* monoclinic Ba2Pd6InBi (space group C2/m): r2SCAN plasma frequency 2.52 eV, rms Fermi velocity 3.48 ×10⁵ m/s, resistivity times mean free path 29.9 ×10⁻¹⁶ Ω m², lowest plasma frequency 1.90 eV, highest plasma frequency 2.83 eV, resistivity times mean free path along best axis 23.7 ×10⁻¹⁶ Ω m²
* Y2ZnAl2 (space group C2/m): r2SCAN plasma frequency 2.64 eV, rms Fermi velocity 3.76 ×10⁵ m/s, resistivity times mean free path 28.7 ×10⁻¹⁶ Ω m², lowest plasma frequency 2.46 eV, highest plasma frequency 2.76 eV, resistivity times mean free path along best axis 26.8 ×10⁻¹⁶ Ω m²
* Sc2Cu (space group Pnma): r2SCAN plasma frequency 1.80 eV, rms Fermi velocity 2.13 ×10⁵ m/s, resistivity times mean free path 35.6 ×10⁻¹⁶ Ω m², lowest plasma frequency 1.68 eV, highest plasma frequency 2.00 eV, resistivity times mean free path along best axis 30.6 ×10⁻¹⁶ Ω m²
* tetragonal TaPdPt6 (space group P4/mmm): r2SCAN plasma frequency 4.96 eV, rms Fermi velocity 3.95 ×10⁵ m/s, resistivity times mean free path 9.04 ×10⁻¹⁶ Ω m², lowest plasma frequency 4.81 eV, highest plasma frequency 5.03 eV, resistivity times mean free path along best axis 8.74 ×10⁻¹⁶ Ω m²
* tetragonal Mn2FeAl3 (space group P4/mmm): r2SCAN plasma frequency 3.81 eV, rms Fermi velocity 3.94 ×10⁵ m/s, resistivity times mean free path 14.4 ×10⁻¹⁶ Ω m², lowest plasma frequency 3.81 eV, highest plasma frequency 3.81 eV, resistivity times mean free path along best axis 14.3 ×10⁻¹⁶ Ω m²
* monoclinic Ba5Au4 (space group P21/c): r2SCAN plasma frequency 1.82 eV, rms Fermi velocity 2.62 ×10⁵ m/s, resistivity times mean free path 41.2 ×10⁻¹⁶ Ω m², lowest plasma frequency 1.74 eV, highest plasma frequency 1.97 eV, resistivity times mean free path along best axis 36.3 ×10⁻¹⁶ Ω m²
* monoclinic CuInGa3 (space group P21/m): r2SCAN plasma frequency 7.04 eV, rms Fermi velocity 10.4 ×10⁵ m/s, resistivity times mean free path 11.0 ×10⁻¹⁶ Ω m², lowest plasma frequency 5.82 eV, highest plasma frequency 7.86 eV, resistivity times mean free path along best axis 9.16 ×10⁻¹⁶ Ω m²
* tetragonal RuRh2In4 (space group I4/mmm): r2SCAN plasma frequency 4.15 eV, rms Fermi velocity 5.37 ×10⁵ m/s, resistivity times mean free path 16.9 ×10⁻¹⁶ Ω m², lowest plasma frequency 3.57 eV, highest plasma frequency 5.12 eV, resistivity times mean free path along best axis 11.0 ×10⁻¹⁶ Ω m²
* Ba2RhSn2 (space group C2/m): r2SCAN plasma frequency 2.40 eV, rms Fermi velocity 3.74 ×10⁵ m/s, resistivity times mean free path 35.0 ×10⁻¹⁶ Ω m², lowest plasma frequency 1.40 eV, highest plasma frequency 3.25 eV, resistivity times mean free path along best axis 19.7 ×10⁻¹⁶ Ω m²
* orthorhombic Ti4FeRu3 (space group Pmmm): r2SCAN plasma frequency 4.00 eV, rms Fermi velocity 5.85 ×10⁵ m/s, resistivity times mean free path 18.4 ×10⁻¹⁶ Ω m², lowest plasma frequency 3.06 eV, highest plasma frequency 4.47 eV, resistivity times mean free path along best axis 14.5 ×10⁻¹⁶ Ω m²
* orthorhombic Ca5Rh2Ag2 (space group Cmce): r2SCAN plasma frequency 2.40 eV, rms Fermi velocity 3.37 ×10⁵ m/s, resistivity times mean free path 30.9 ×10⁻¹⁶ Ω m², lowest plasma frequency 2.29 eV, highest plasma frequency 2.54 eV, resistivity times mean free path along best axis 28.2 ×10⁻¹⁶ Ω m²
* Ni8GaAs2 (space group Immm): r2SCAN plasma frequency 3.53 eV, rms Fermi velocity 3.40 ×10⁵ m/s, resistivity times mean free path 14.2 ×10⁻¹⁶ Ω m², lowest plasma frequency 3.00 eV, highest plasma frequency 4.08 eV, resistivity times mean free path along best axis 10.9 ×10⁻¹⁶ Ω m²
* orthorhombic Ca2LaRh (space group Pnma): r2SCAN plasma frequency 1.66 eV, rms Fermi velocity 2.53 ×10⁵ m/s, resistivity times mean free path 47.4 ×10⁻¹⁶ Ω m², lowest plasma frequency 1.58 eV, highest plasma frequency 1.81 eV, resistivity times mean free path along best axis 39.9 ×10⁻¹⁶ Ω m²
* orthorhombic Y2RhIrSi4 (space group Amm2): r2SCAN plasma frequency 5.05 eV, rms Fermi velocity 6.59 ×10⁵ m/s, resistivity times mean free path 13.5 ×10⁻¹⁶ Ω m², lowest plasma frequency 2.73 eV, highest plasma frequency 6.24 eV, resistivity times mean free path along best axis 8.98 ×10⁻¹⁶ Ω m²
* SrBi2F11 (space group Ibam): r2SCAN plasma frequency 1.42 eV, rms Fermi velocity 2.32 ×10⁵ m/s, resistivity times mean free path 63.2 ×10⁻¹⁶ Ω m², lowest plasma frequency 0.27 eV, highest plasma frequency 1.82 eV, resistivity times mean free path along best axis 40.0 ×10⁻¹⁶ Ω m²
* monoclinic Mg3Au4In7 (space group C2/m): r2SCAN plasma frequency 5.82 eV, rms Fermi velocity 9.30 ×10⁵ m/s, resistivity times mean free path 14.3 ×10⁻¹⁶ Ω m², lowest plasma frequency 5.32 eV, highest plasma frequency 6.17 eV, resistivity times mean free path along best axis 13.1 ×10⁻¹⁶ Ω m²
* rhombohedral RhTeS2 (space group R-3m): r2SCAN plasma frequency 4.04 eV, rms Fermi velocity 6.79 ×10⁵ m/s, resistivity times mean free path 21.6 ×10⁻¹⁶ Ω m², lowest plasma frequency 1.84 eV, highest plasma frequency 4.78 eV, resistivity times mean free path along best axis 15.8 ×10⁻¹⁶ Ω m²
* Cr2Mn2Fe2GeSi (space group P-4m2): r2SCAN plasma frequency 2.94 eV, rms Fermi velocity 2.53 ×10⁵ m/s, resistivity times mean free path 15.9 ×10⁻¹⁶ Ω m², lowest plasma frequency 2.60 eV, highest plasma frequency 3.10 eV, resistivity times mean free path along best axis 13.3 ×10⁻¹⁶ Ω m²
* monoclinic Ba2GaGeAs (space group P21/m): r²SCAN+rVV10 plasma frequency 0.26 eV, rms Fermi velocity 2.27 ×10⁵ m/s, lowest plasma frequency 0.12 eV, highest plasma frequency 0.39 eV, resistivity times mean free path along best axis 957 ×10⁻¹⁶ Ω m²
* monoclinic Y3GeTe2 (space group C2/m): r²SCAN+rVV10 plasma frequency 3.58 eV, rms Fermi velocity 6.46 ×10⁵ m/s, resistivity times mean free path 25.5 ×10⁻¹⁶ Ω m², lowest plasma frequency 3.18 eV, highest plasma frequency 3.83 eV, resistivity times mean free path along best axis 22.8 ×10⁻¹⁶ Ω m²
* tetragonal ScRh2IrB (space group P4/mmm): r2SCAN plasma frequency 3.71 eV, rms Fermi velocity 3.49 ×10⁵ m/s, resistivity times mean free path 13.0 ×10⁻¹⁶ Ω m², lowest plasma frequency 3.62 eV, highest plasma frequency 3.89 eV, resistivity times mean free path along best axis 12.1 ×10⁻¹⁶ Ω m²
* tetragonal Ba2AgO2F2 (space group I4/mmm): r2SCAN plasma frequency 3.11 eV, rms Fermi velocity 8.87 ×10⁵ m/s, resistivity times mean free path 44.9 ×10⁻¹⁶ Ω m², lowest plasma frequency 0.01 eV, highest plasma frequency 3.81 eV, resistivity times mean free path along best axis 29.9 ×10⁻¹⁶ Ω m²
* Pd4Au2Bi3 (space group C2/m): r2SCAN plasma frequency 3.94 eV, rms Fermi velocity 6.46 ×10⁵ m/s, resistivity times mean free path 21.7 ×10⁻¹⁶ Ω m², lowest plasma frequency 3.45 eV, highest plasma frequency 4.22 eV, resistivity times mean free path along best axis 19.5 ×10⁻¹⁶ Ω m²
* tetragonal Zr3RuCu2 (space group P4/mmm): r2SCAN plasma frequency 3.77 eV, rms Fermi velocity 4.05 ×10⁵ m/s, resistivity times mean free path 15.1 ×10⁻¹⁶ Ω m², lowest plasma frequency 2.55 eV, highest plasma frequency 4.24 eV, resistivity times mean free path along best axis 11.7 ×10⁻¹⁶ Ω m²